{"formula": "Ca2MnNb2O8", "sg": "C2/c", "xc": "r2SCAN+U shifted to the HSE06 gap", "photon energy at which the direct absorption coefficient reaches 1 μm⁻¹ [eV]": 3.91, "calculated onset–gap separation (E_onset − E_gap) [eV]": 0.07, "photon energy at which the direct absorption coefficient reaches 10 μm⁻¹ [eV]": 3.98, "absorption coefficient at 589 nm from direct transitions [per μm]": 0.00, "η_max of an ideal 0.5 μm thick solar cell (direct transitions only) [%]": 0.1}
{"formula": "Li2PbVCl6", "sg": "R3", "xc": "r2SCAN+U shifted to the HSE06 gap", "photon energy at which the direct absorption coefficient reaches 1 μm⁻¹ [eV]": 3.90, "calculated onset–gap separation (E_onset − E_gap) [eV]": 0.13, "photon energy at which the direct absorption coefficient reaches 10 μm⁻¹ [eV]": 4.33, "absorption coefficient at 589 nm from direct transitions [per μm]": 0.00, "η_max of an ideal 0.5 μm thick solar cell (direct transitions only) [%]": 0.1}